Simulation summary

crystal  system  theory  remark  result
pristine Ru(0001)  Cl atom (in Cl3OW; bonded to W, and to 2 Ru of the surface) of reacted WOCl4 (split into Cl3OW (on Ru) and Cl (on Ru)), adsorbed at an areal density of 0.99/nm²  PBEsol ΔSCF on r2SCAN+rVV10 geometries  not checked against measurements; other products may be lower  core-level Cl 2p3/2 binding-energy shift (relative to Cl bonded to W in gaseous WOCl4, after adding the adsorbate-free surface's work function) -2.04 eV
(-111)-oriented monoclinic HfO2 after surface hydroxylation (2.3 × 10¹⁴ terminal and 2.3 × 10¹⁴ bridging OH groups/cm²)  Cl atom (bonded to Hf; one of 2 alike) of intact adsorbed HfCl4, adsorbed at an areal density of 0.76/nm²  r2SCAN ΔSCF on r2SCAN+rVV10 geometries  not checked against measurements; partly dissociated, with a bond stretched by over 18%; at best metastable, as a reacted form is lower; a bond of the surface opens  core-level Cl 2p3/2 binding-energy shift (relative to Cl bonded to Hf in gaseous HfCl4) -2.94 eV; initial-state part of the Cl 2p3/2 shift (relative to Cl bonded to Hf in gaseous HfCl4) -1.86 eV; final-state (screening) part of the Cl 2p3/2 shift (relative to Cl bonded to Hf in gaseous HfCl4) -1.08 eV
Al2O3 (amorphous, 7.2 surface F per nm²)  Cl atom (in BCl2; bonded to B; Cl-B 1.75 Å) of reacted BCl3 (split into BCl2 (on O) and Cl (on Al)), adsorbed at an areal density of 0.90/nm²  r2SCAN ΔSCF on r2SCAN+rVV10 geometries  not checked against measurements; one small patch, and a learned potential made the glass; the surface is metastable, as it has a lower form; other products may be lower  core-level Cl 2p3/2 binding-energy shift (relative to Cl bonded to B in gaseous BCl3) -0.93 eV; initial-state part of the Cl 2p3/2 shift (relative to Cl bonded to B in gaseous BCl3) -0.17 eV; final-state (screening) part of the Cl 2p3/2 shift (relative to Cl bonded to B in gaseous BCl3) -0.76 eV
α-cristobalite SiO2(101) surface with 2.4 OSi(CH3)3 and 2.4 OH groups per nm²  Cl atom (bonded to C of the surface; accepting an H bond from O) of reacted Cl2 (split into CH3Cl (with CH3 from the slab, with no bond to the surface) and Cl (on Si)), adsorbed at an areal density of 0.61/nm²  r2SCAN ΔSCF on r2SCAN+rVV10 geometries  not checked against measurements; one of several forms of this termination; other products may be lower  core-level Cl 2p3/2 binding-energy shift (relative to Cl bonded to Cl in gaseous Cl2) -2.81 eV; initial-state part of the Cl 2p3/2 shift (relative to Cl bonded to Cl in gaseous Cl2) -1.70 eV; final-state (screening) part of the Cl 2p3/2 shift (relative to Cl bonded to Cl in gaseous Cl2) -1.11 eV